Calculations on Chevrel phase CdMo6Se8 (r²SCAN geometry) with DFT-r2SCAN yield a Fermi velocity averaged over the Fermi surface of 1.63 ×10⁵ m/s.
Calculations on Rh2Al5 (space group P6_3/mmc) with RPBE//rev-vdW-DF2 yield a formation enthalpy at 298 K including harmonic vibrational contributions of -0.726 eV atom⁻¹.
Calculations on the reaction O-H* + benzaldehyde → O-(benzaldehyde·H)* on amorphous Al2O3 with 7.2 OH per nm² (1.11 nm² cell, gas at 10 Pa) with transition-state theory on rev-vdW-DF2//r2SCAN+rVV10 (remark: this method missed its lab check on sticking probabilities; a higher saddle may lie on the way; no saddle was found; one patch of a glass that a learned potential made; other bonds change too; the path is probably at a poor site; the slab has a lower form) yield a log10 of forward reaction events per site per second at 250 °C, disregarding the reverse reaction of 3.7.
With B2GP-PLYP-D3(BJ)//ωB97X-D3(BJ), we obtain for the gas-phase ion-pair formation e⁻ + TiF4(SMe2) → TiF3(SMe2)⁺ + F⁻ + e⁻ (remark: not checked against measurements) an E_th (thermochemical, 0 K) of 8.98 eV.
Calculations on the reaction H* + H* → H2(g) (recombinative desorption) at neighbouring atoms of two dimers in one row (Si-H and Si-H) on otherwise adsorbate-free Si(001) 2×1 surface with one Ga atom in the subsurface directly under the adsorption site (in-plane supercell area 2.36 nm²) with rev-vdW-DF2//r2SCAN+rVV10 (remark: not checked against measurements; a bare dimer is flat rather than buckled in some state) yield a reaction energy to the adsorbed products, before desorption of 1.89 eV.
Calculations on gaseous ZrFCl2⁻ (singlet, anion of: dichlorofluorozirconium) with ωB97X-D3(BJ) (remark: a ground state's spin is unsure) yield a d(Zr–F) of 1.930 Å, a distance from the zirconium centre to a ligand chlorine atom of 2.404 Å, a θ_Cl-Zr-Cl of 128 degrees and a θ(Cl–Zr–F) of 116 degrees.
With HSE06 on r2SCAN geometries, we obtain for 3C-SiC (F-43m) containing 1.8×10²¹ cm⁻³ of substitutional Te_C (3.7% of the C sublattice) (neutral dopants arranged periodically, fixed undoped r2SCAN cell, without spin-orbit interaction) (remark: not checked against measurements) a valence-band shift ΔE_v relative to the undoped crystal, aligned at the host cores of 0.223 eV, a retained spectral weight at the valence band maximum (VBM) of 67 %, a Te contribution to the valence band maximum of 24 %, an energy shift of the bottom of the conduction band on doping, with the cores of the host atoms lined up of -0.438 eV, a spectral weight retained by the conduction band edge of 92 % and a Te character of the CBM of 4.9 %.
Calculations on the F(i)–H(i) pair in alpha-quartz silica (charge +1, spin 1/2, about C1 symmetry, nucleus: F with 1 Si at 1.63 Å, part of the defect, 2.08 Å from the atom with the most spin) with DFT-HSE06 (remark: HSE06, which gave the structure, may spread the hole too far; in a test radical the isotropic part was over 25% off the all-electron value) yield a ¹⁹F hyperfine A-tensor eigenvalue with the smallest absolute value of -68.5 MHz, a middle-magnitude ¹⁹F HFC tensor principal component of -72.7 MHz, a ¹⁹F principal hyperfine coupling constant (largest in magnitude) of 767 MHz and a core-polarization contribution to the isotropic ¹⁹F hyperfine constant of -196 MHz.
With PBE0-D3(BJ) on r2SCAN+rVV10 geometries, we obtain for the reaction Si-N + H2 → Si-H + H-N of one molecule with one Si-N bond in Si44N62H26 model of a-SiN:H with 20% hydrogen content (single typical site: bond length 1.8 Å, Si under attack with 4 N neighbors, departing N with 3 Si neighbors and angles to the bond of 113° and 140°) (remark: not checked against measurements; the glass is a bond-switching model) an initial-state energy (molecule next to the bond) referenced to the free gas and the bare glass of 0.00 eV.
Calculations on the aqueous cleavage of the In-O bond of In(OH)2(H2O)-OSn(OH)3 (a cluster model of an oxide of In, Ga, Zn or Sn, such as IGZO or ITO) by HF with H3O⁺ (microsolvated by 3 additional H2O, c(preassociated etchant) = 1 mol/L, entering ligand first adds to the metal center) with ωB97M-V/SMD//B3LYP-D4 (remark: this method missed its lab check; the metal has fewer neighbors than in many solids, so may react far more easily than its film; the metal may hold too few waters; ωB97M-V's barriers on metals are below measured ones; forms with a further bridge, which can be much lower, were left out) yield a largest free energy barrier at 25 °C measured from the reactants or any preceding minimum of 57.0 kJ/mol and a log₁₀(k_TST/s⁻¹) per bond (25 °C, [preassociated etchant] = 1 M) of 2.8.
Calculations on the gas-phase reaction GaMe3(NCMe) → GaMe3 + MeCN (NCMe: acetonitrile) with a collision-limit estimate on ωB97M(2)//PBE0-D3(BJ) (remark: not checked against measurements) yield an upper bound on log10(k∞/s⁻¹) at 200 °C of 12.5.
With DFT-r2SCAN, we obtain for shear displacement by [001] across the (100) plane in RuGa (space group Pm-3m) a slip vector magnitude of 2.999 Å.
Calculations on B82-Zr2Al with r2SCAN+rVV10//rev-vdW-DF2 yield a formation enthalpy at 298 K including harmonic vibrational contributions of -0.404 eV atom⁻¹.
Calculations on the reaction Hf(NMe2)4 → Hf(NMe2)3* + NMe2* (dissociative adsorption) on W(110), with half a layer of O in threefold hollows (2×1) (1.13 nm² cell) with rev-vdW-DF2//r2SCAN+rVV10 (remark: r2SCAN+rVV10 missed its lab check on barriers; a higher saddle may lie on the way; a lower path may exist; crowded by its periodic images; the saddle covers only a later part of the step) yield an E_a (relative to the path's starting point) of 0.03 eV, a saddle-point energy relative to the separated reactants of -2.43 eV, a reverse barrier height E_b,rev of 0.24 eV and an overall activation energy, largest rise from any state to a later one of 0.03 eV.
With LAK on r2SCAN geometries, we obtain for an In atom (bonded to 5 O; 3.61 Å from the defect) at an O vacancy holding two H (charge 0; as two H on metals; the missing O was bonded to 2 In and 2 Zn; nearest metals Zn at 1.9 Å, In at 2.1 Å, In at 2.2 Å, Zn at 3.0 Å and Zn at 3.3 Å) in amorphous In-Zn-O with In:Zn = 1:2 (remark: such values missed their lab check, which had only other elements; a learned potential made the glass; the sign means little, as η is near 1) a ¹¹⁵In quadrupolar coupling constant C_Q of -129 MHz.
With r2SCAN-D4//ωB97X-D3(BJ), we obtain for gaseous H2CS (name: thioformaldehyde) an adiabatic ionization energy of 9.14 eV.
Calculations on an unsupported (0001) nanosheet of 2 cation layers taken from the wurtzite polymorph of GaN (P6_3mc) (bare, faces named by its polarization as cut) with r2SCAN+rVV10 (remark: not checked against measurements; the film left that phase as it relaxed, and what it became depends on the search) yield a mean bond length of nitrogen with 3 cation neighbours on the positively polarised face of 1.84 Å and an average Bader charge on N atoms bonded to 3 cations at the positively polarized surface of -1.64 e.
With scalar-relativistic r2SCAN, we obtain for an isolated pair of neutral As and Cs atoms (lowest electronic state found) an energy of the second-lowest electron configuration found relative to the lowest at r = 0.3 Å of 0.01 eV, an energy of the second-lowest electron configuration found relative to the lowest at r = 0.35 Å of 0.89 eV, an energy of the second-lowest electron configuration found relative to the lowest at r = 0.4 Å of 0.40 eV, an energy of the second-lowest electron configuration found relative to the lowest at r = 0.45 Å of 0.67 eV, an energy of the second-lowest electron configuration found relative to the lowest at r = 0.5 Å of 0.02 eV and an energy of the second-lowest electron configuration found relative to the lowest at r = 0.6 Å of 0.42 eV.
With transition-state theory on r2SCAN+rVV10, we obtain for tetrakis(dimethylamido)hafnium adsorbed on a full inhibitor layer of (dimethylamino)trimethylsilane (bound by SiMe3(NMe2) + H* → SiC3H9* + C2H7N; 2.7 per nm²) on amorphous MoO3 with 4.1 OH per nm² (a model of molybdenum's native oxide) (1.46 nm² cell, gas at 10 Pa) (remark: not checked against measurements; one patch of a glass that a learned potential made; with estimated vibrations) a log10(equilibrium coverage) of the molecularly adsorbed species at 250 °C, as a fraction of sites and with reactions neglected of -8.3.
Calculations on Si substituting for Ti at the coincidence interface of C54 TiSi2(001) with Ru(0001) (one antisite atom per 0.79 nm², matched at 1:3 surface cells, rotated by 29.9°, Ru strained by 2% and 1.4%, with a the shortest axis and c the longest) with RPBE (remark: the same calculation in r2SCAN missed its lab check; an idealized interface, with no sites tried inside the Ru; the conductor would break within itself first) yield a ΔW_sep per antisite (Rice–Wang, antisite on the Ru fracture surface, negative if embrittling) of -1.49 eV.
With r2SCAN + Boltzmann transport with a constant relaxation time, we obtain for SrMg2Pd (space group Cmcm) (r2SCAN-relaxed structure, a < c < b) (remark: this method missed its lab check on Hall coefficients for a constant mean free path; a component's sign depends on the scattering that is assumed; so anisotropic that a polycrystal's value can lie far from the mean) a normal Hall coefficient at 295 K (low field along a, negative for n-type conduction) of -1.69 ×10⁻¹⁰ m³/C, a low-field Hall coefficient R_0 for H ∥ b at T = 295 K of 0.680 ×10⁻¹⁰ m³/C, an ordinary Hall coefficient R_0 in the low-field limit (T = 295 K, H ∥ c, negative for electrons) of 1.00 ×10⁻¹⁰ m³/C and a 295 K ordinary Hall coeff. (low field, avg. over directions, − for electrons, + for holes) of -0.004 ×10⁻¹⁰ m³/C.
With TASK on r2SCAN+rVV10 geometries, we obtain for a wurtzite AlN(0001) capacitor with short-circuited Al(001) electrodes (monodomain ferroelectric 8 cation layers thick, fcc Al constrained to its in-plane lattice, abrupt interfaces) (remark: the same calculation in HSE06 missed its lab check; an electrode reconstructed) an electron Schottky barrier height with polarization pointing away from the interface of 3.04 eV, an electron SBH at the interface on the head side of the polarization vector of 3.14 eV, a φ_Bp at the interface where P points from the electrode into the film of 2.97 eV and a hole Schottky barrier height with polarization pointing toward the interface of 2.87 eV.
Calculations on the gas-phase dissociative ionization e⁻ + BH2(NMe2) → BH(NMe2) + H⁺ + 2 e⁻ with PBE0-D3(BJ)//ωB97X-D3(BJ) (remark: not checked against measurements) yield an E_th (thermochemical, 0 K) of 17.98 eV.
Calculations on the reaction O-H* + GeCl4 → O-GeCl3* + HCl on amorphous Si2N2O (1.7 NH2/nm², 3.4 OH/nm², 3.4 NH/nm²) (in-plane cell area 1.18 nm²) with optB88-vdW//r2SCAN+rVV10 (remark: r2SCAN+rVV10 missed its lab check on barriers; its edge-sharing tetrahedra may be unusually reactive; one patch of a glass that a learned potential made; the slab has a lower form) yield an E_TS − E(separated reactants) of -0.06 eV.
With DFT-r2SCAN, we obtain for a Ga atom (bonded to 6 O; 3.50 Å from the defect) at an O vacancy (charge +2; the missing O was bonded to 1 In and 2 Ga; nearest metals Ga at 1.8 Å, Ga at 2.2 Å, In at 2.7 Å, Ga at 3.5 Å and Ga at 3.5 Å) in amorphous In-Ga-O with In:Ga = 1:2 (remark: such values missed their lab check; a learned potential made the glass; includes a lasting rearrangement of the glass) a gallium-71 quadrupolar coupling C_Q of -23.6 MHz and an EFG asymmetry parameter η of 0.09.
With ωB97M-V//ωB97X-D3(BJ), we obtain for the gas-phase dissociative electron attachment e⁻ + HfF4(NMe3) → HfF3(NMe3)⁻ + F (remark: not checked against measurements) an E_th (thermochemical, 0 K) of 6.61 eV.
Calculations on Co on the Al site at the Σ3 (111)[1-10] symmetric tilt grain boundary of CsCl-type NiAl (solute coverage 1.76 atoms/nm²) with r2SCAN + Landauer transport (remark: this method missed its lab check on pure metals' clean boundaries; what a magnetic solute adds depends strongly on the functional; may not be converged) yield a change in specific resistance relative to the clean grain boundary of 0.209 fΩ m², a RA of 0.908 fΩ m², a mean electron reflection probability of 49.5 % and a G/A (Landauer) of 0.5452 ×10¹⁵ S/m².
With DFT-PBEsol, we obtain for vanadium substituting for Ta in θ-tantalum nitride (space group P-6m2) (remark: not checked against measurements) a lowest principal value of the force dipole tensor (positive when it dilates the crystal) of -10.8 eV, a median of the three elastic dipole tensor eigenvalues (positive when the crystal tends to expand) of -7.7 eV and a P_1 (elastic dipole principal values ordered P_1 ≥ P_2 ≥ P_3, positive for dilatation of the crystal) of -7.7 eV.
Calculations on an In atom (bonded to 6 O; 2.85 Å from the defect) at interstitial H (charge -1; as a hydroxyl; nearest metals Ga at 2.4 Å, Ga at 2.5 Å, Zn at 2.5 Å, Zn at 2.7 Å and In at 2.9 Å) in low-density amorphous InGaZnO4 (5.53 g/cm³) with LAK on r2SCAN geometries (remark: such values missed their lab check, which had only other elements; a learned potential made the glass; metals trap two of the electrons, and in HSE06 such forms are almost never as stable as charge +1; includes a lasting rearrangement of the glass) yield a ¹¹⁵In quadrupolar coupling constant C_Q of -159 MHz.
With ωB97M-V/C-PCM//B3LYP-D4 with no outer waters and a literature proton hydration energy, we obtain for the aqueous equilibrium [Ru(C2H3N3)(H2O)5]²⁺ ⇌ [Ru(C2H2N3)(H2O)5]⁺ + H⁺ (ligand, in any protonation state: 1,2,4-triazole) (remark: the same calculation in ωB97M-V/SMD missed its lab check) an acid dissociation exponent at 25 °C of 4.2.
Calculations on the gas-phase ion-pair formation e⁻ + MoO(NMe2) → MoO⁺ + NMe2⁻ + e⁻ with CCSD(T)//ωB97X-D3(BJ) (remark: not checked against measurements; some of this molecule's thresholds have a large triples correction; a ground state's spin is unsure) yield an E_th (thermochemical, 0 K) of 10.64 eV.
With DFT-r2SCAN, we obtain for C-substituted GaAs (F-43m, 3.12% C occupancy on the Ga site, 6.9×10²⁰ cm⁻³) (periodically repeated neutral dopants, lattice constants fixed at the undoped r2SCAN values) (remark: not checked against measurements) a calculated change in E_g due only to the lattice strain from the dopants of 0.101 eV.